First-principles data

- amorphous HfO2 with 6.7 OH/nm², reaction C4H4N* + H2O → pyrrole + OH* at a full inhibitor layer of pyrrole (bound by pyrrole + OH* → C4H4N* + H2O; 3.3 per nm²), cell footprint 1.19 nm², gas pressure set to 10 Pa: transition-state theory on ωB97M-V//r2SCAN+rVV10 (remark: r2SCAN+rVV10 missed its lab check on layers' densities and losses; one patch of a glass that a learned potential made) −k_B d ln k_des/d(1/T) of the gaseous product at 250 °C 0.88 eV, common logarithm of k_des in s⁻¹ for the volatile product at 250 °C 8.2
- Sr-doped polar orthorhombic Hf0.5Zr0.5O2 (Pca2₁) with Sr on 3.12% of cation sites and charge-compensating vacancies on 1.56% of O sites, (111) layer biaxially strained by -1%, one Zr16Hf15SrO63 quasirandom cell, no configurational averaging: r²SCAN (remark: not checked against measurements) mean static relative permittivity at constant strain 23.2, through-thickness static dielectric constant at fixed strain 24.3, direction-averaged optical permittivity 4.82, static dielectric constant for E ∥ a (long axis), clamped cell 20.2, strain-clamped static dielectric constant ε_bb 24.4, static dielectric constant parallel to the polarization axis c at constant strain 25.0
- cubic Y2O3 (space group Ia-3), point defect Vac_{Y}, charge 0, spin 1/2, on the Y site with 6 O at a mean 2.28 Å, about C2 symmetry, nucleus: Y with 6 O at 2.16 to 2.57 Å, 2.57 Å from the atom with the most spin, mean of 2 alike: DD-PBE0 on HSE06 geometries (remark: the isotropic part lacks core polarization) isotropic HFCC of ⁸⁹Y 1.11 MHz, anisotropic ⁸⁹Y hyperfine parameter b (A∥ = a + 2b) -0.23 MHz
- AlH(CH3)Cl* dissociation to AlHCl* + CH3* on RuAl(100)-Al: r2SCAN+rVV10//rev-vdW-DF2 (remark: the same calculation in rev-vdW-DF2 missed its lab check) activation energy from the adsorbed reactant 1.56 eV, transition-state energy relative to the gas-phase reactant -0.94 eV
- anatase cell of 12 TiO2 units in which yttrium replaces 2 of the titanium atoms and 1 oxygen atom is missing, lowest-energy configuration found, zero stress, space group P1: PBEsol (remark: not checked against measurements) calculated band gap E_g 2.7 eV
- zinc-blende Si0.5Ge0.5, Vac_{Ge}–Vac_{Si}, an ordered alloy, charge +1, spin 1/2, about Cs symmetry, nucleus: Si with 4 Ge at 2.39 to 2.43 Å, 3.92 Å from the atom with the most spin, mean of 2 alike: DD-PBE0 on HSE06 geometries (remark: the isotropic part lacks core polarization) Si-29 contact hyperfine constant -11.1 MHz, anisotropic ²⁹Si hyperfine constant b (A∥ = a + 2b) -1.35 MHz
- gas-phase dissociative ionization e⁻ + GaH3(NHMe2) → GaH2(NHMe2) + H⁺ + 2 e⁻: CCSD(T)//ωB97X-D3(BJ) (remark: not checked against measurements) thermochemical threshold E_th(0 K) 17.18 eV
- amorphous Al2O3 with 7.2 OH/nm², reaction Mo(MeCp)(CO)2(NO) → Mo(MeCp)(CO)(NO)* + CO (Mo(MeCp)(CO)2(NO) = dicarbonyl(methylcyclopentadienyl)(nitrosyl)molybdenum) at a full inhibitor layer of aniline (bound by aniline + OH* → C6H6N* + H2O; 4.5 per nm²), less one molecule per cell,, cell footprint 1.11 nm², gas pressure set to 10 Pa: transition-state theory on r2SCAN+rVV10 (remark: not checked against measurements; a higher saddle may lie on the way; from a constrained structure, not a true saddle; one patch of a glass that a learned potential made; the constraint may raise the top; the slab has a lower form; the true top may be higher; with estimated vibrations) log10(net TOF / s⁻¹) at 150 °C, without competing reactions -37.8, log10(net TOF / s⁻¹) at 250 °C, without competing reactions -31.1, log10(net TOF / s⁻¹) at 350 °C, without competing reactions -26.5
- beta-Si3N4, point defect As_{N}, N site with 3 Si ligands, mean bond length 1.74 Å, net spin moment 1 μB when the charge is -3 and 0 μB when it is -4: DD-r2SCAN (remark: it has rearranged away from the named sites; one charge is never the lowest (negative U); an unsure charge correction) (-3/-4) transition level above the valence band 5.62 eV, (-3/-4) transition level below the conduction band 1.33 eV
- amorphous InGaZnO4 quenched at 270 K/ps, O atom (neighbours Ga at 1.79 Å (which has 3 O), Zn at 2.06 Å (4 O), In at 2.15 Å (6 O); 2.83 Å from the defect) at an O vacancy (charge +1; the missing O was bonded to 1 In, 1 Ga and 2 Zn; nearest metals Ga at 1.7 Å, In at 2.4 Å, Zn at 2.4 Å, Zn at 2.9 Å and Zn at 3.4 Å): HSE06 on r2SCAN geometries (remark: a learned potential made the glass; the structure isn't a minimum in HSE06; this form is never the stable one in HSE06) s-orbital spin population in the atom's PAW sphere 0.006 electrons, α minus β p-electron population in the atom's PAW sphere 0.068 electrons
- amorphous SiO2 with 4.1 OH per nm², reaction O-H* + SiMe2Cl2 → O-SiMe2Cl* + HCl (SiMe2Cl2 = dichlorodimethylsilane), 1.45 nm² cell: HSE06-D3(BJ)//r2SCAN+rVV10 (remark: r2SCAN+rVV10 missed its lab check on barriers; one patch of a glass that a learned potential made; the adsorbed and transition states count from slightly different forms of the surface; the reference surface relaxed to a lower form; the slab has a lower form) transition-state energy relative to the adsorbed state 1.15 eV
- gas-phase reaction SiH2(NEt2)2 + NH3 → SiH(NH2)(NEt2)2 + H2: PBE0-D3(BJ) magnitude of the imaginary vibrational frequency at the first-order saddle point 1340 cm⁻¹, N···H separation in the TS structure for the bond undergoing scission 1.264 angstrom, Si···H separation in the TS structure for the bond undergoing scission 1.860 angstrom, R(H-H) at the transition state, bond formation 1.066 angstrom, d(Si-N) of the forming bond in the transition state 1.878 angstrom
- amorphous In-Ga-O with In:Ga = 1:2, H atom (neighbours In at 1.93 Å (which has 4 O), In at 2.03 Å (4 O); nearest O at 2.77 and 2.79 Å) at an O vacancy holding one H (charge 0; as H on metal; the missing O was bonded to 2 In and 1 Ga; nearest metals In at 1.8 Å, Ga at 1.9 Å, In at 2.4 Å, Ga at 3.2 Å and Ga at 3.3 Å): LAK on r2SCAN geometries (remark: a learned potential made the glass; it may ionize in a larger cell; this form is never the stable one in HSE06) s-orbital spin population in the atom's PAW sphere 0.040 electrons
- monoclinic Ga2O3, point defect C_{i}, charge +4, atom: O with 1 C at 1.29 Å and 1 Ga at 2.14 Å, 1.3 Å from the defect: r2SCAN ΔSCF (remark: such values missed their lab check) O 1s BE shift referenced to the same crystallographic site in the pristine host 4.22 eV, O 1s core-level binding energy shift relative to the average over O sites in the perfect crystal 4.00 eV, initial-state contribution to the O 1s core-level shift relative to the same site in the perfect crystal 3.81 eV, final-state contribution to the O 1s core-level shift relative to the same site in the perfect crystal 0.41 eV
- He + Na system (two neutral atoms in free space), energies in the center-of-mass system, collision at zero impact parameter, lowest state found: scalar-relativistic PBE0 (remark: not checked against measurements) turning-point distance for a collision energy of 1 eV 1.577 angstrom, turning-point distance for a collision energy of 3 eV 1.288 angstrom, turning-point distance for a collision energy of 10 eV 1.006 angstrom, turning-point distance for a collision energy of 30 eV 0.753 angstrom, turning-point distance for a collision energy of 100 eV 0.453 angstrom, turning-point distance for a collision energy of 300 eV 0.2723 angstrom
- O vacancy in a sandwich of monoclinic HfO2(001) between TaC(001) electrodes, interface 2, m-HfO2 side, 4.7 Å from the electrode's surface plane, site bonded to 3 Hf, 7.5×10¹³ /cm²: LAK (remark: one site in one model; not checked against measurements) formation energy at the metal gate Fermi level, chemical potential from O2 molecules 5.90 eV, energy change on transferring O from this site to an interstitial site within the gate metal (negative if favorable) 7.58 eV, energy cost of moving oxygen from this site into an existing carbon vacancy in the electrode (negative when favourable) 3.24 eV, E(O moved to nearer interface) − E(O at this site) 0.92 eV